near-interface oxygen vacancy in a-SiO2/a-InGaZnO4, structural model 2, d = 1.3 Å from interface 2 into a-InGaZnO4, first shell 2 In / 1 Zn | TASK (remark: one site in one model; shallow levels aren't counted; a lower structure may be missing) | energetically favored charge state with the Fermi level at the top of the valence band of amorphous InGaZnO4 2 e | q at EF = E_CBM of amorphous InGaZnO4 0.00 e